Computed values

Compound	Space group	Functional	Remark	Result
tetragonal SnMgLi₂S₄	I4̄	r2SCAN shifted to the HSE06 gap	-	photon energy hν at the 1 per micron onset of direct absorption 3.66 eV; theoretical energy difference ΔE (absorption onset minus band gap) 0.04 eV; photon energy hν at the 10 per micron onset of direct absorption 4.04 eV; coefficient of direct absorption for 589 nm light 0.00 per μm; ideal PCE at 0.5 μm absorber thickness (direct transitions only) 0.7 %
monoclinic LuGeO₃Cl	C2/m	r2SCAN shifted to the HSE06 gap	-	refractive index at 589 nm in a direction 4° from the a axis 1.91; refractive index n for 589 nm light polarised almost normal to the a–b plane 1.92; b-axis refractive index at 589 nm 1.94
monoclinic (H₃O)Sc(H₅O₂)F₅·2H₂O	Pc	r2SCAN+rVV10	-	me* 4.20 m_0
rhombohedral zirconium(I) fluoride	R3̄m	r2SCAN+rVV10	-	volume per atom 16.3 Å^3/atom
monoclinic Bi₂AlAu₃	Pm	DFT (r2SCAN)	metallic, and in good metals electrons carry most of the heat	Pugh's ratio B/G 3.64; speed of sound (longitudinal) 2.85 km/s; transverse speed of sound 1.28 km/s; mean sound speed 1.44 km/s; Debye temperature 153 K; glass limit of κ_lat 0.38 W/(m·K)
monoclinic ScCdF₅	C2/c	DFT (r2SCAN)	-	mean net atomic charge of Cd from Bader analysis 1.56 e; mean net atomic charge of Sc from Bader analysis 2.26 e; mean net atomic charge of F from Bader analysis -0.76 e
orthorhombic AuCoZr₂	Amm2	DFT (r2SCAN)	-	maximum local spin magnetic moment μ_spin within a sphere 1.25 Bohr magnetons
Sc4Ag2GaAl	R-3m	DFT (r2SCAN)	-	C11 154 GPa; C12 62.1 GPa; C13 46.0 GPa; C33 167 GPa; C44 35.7 GPa; C14 -13.5 GPa